## YRh2Sn [I4/mmm]
DFT (r2SCAN) results
colour CIELAB (L*): 73
colour CIELAB (a*): 6
colour CIELAB (b*): 1
colour CIELAB (C*): 7

## ordered TiSe0.5S1.5 [Pm]
r2SCAN+rVV10 results
volume: 20.0 Å³/atom

## Hf3Ru2Ag [P4/mmm]
DFT (r2SCAN) results
energy of formation: -0.53 eV/atom

## K2Pb3Br8 [C2/m]
r2SCAN shifted to the HSE06 gap with spin–orbit coupling results
refractive index at 589 nm (at 9° from a): 2.06
refractive index at 589 nm (nearly perpendicular to the ab plane): 2.07
refractive index at 589 nm (along b): 2.09

## IrAuIn4 [P4/mmm]
DFT (r2SCAN) results
mean Bader basin volume (Ir): 25.6 Å³
mean Bader basin volume (Au): 26.6 Å³
mean Bader basin volume (In): 20.5 Å³

## C16H13N3O5S [P-1]
r2SCAN+rVV10 results
calculated band gap: 2.37 eV

## Sc4AsPS2 [P2/m]
DFT (r2SCAN) results
field gradient Vzz (As): 0.36 ×10²¹ V/m²
field gradient's asymmetry (As): 0.17
quadrupole coupling size (As): 2.68 MHz
highest NQR line (As): 1.35 MHz
field gradient Vzz (P): 0.31 ×10²¹ V/m²
field gradient's asymmetry (P): 0.28

## C28H16Cd2N4O8 [P-1]
r2SCAN+rVV10 results
elastic constant (C24): -22.8 GPa
elastic constant (C25): 9.6 GPa
elastic constant (C26): -24.7 GPa
elastic constant (C34): -6.8 GPa
elastic constant (C35): -0.1 GPa
elastic constant (C36): -5.5 GPa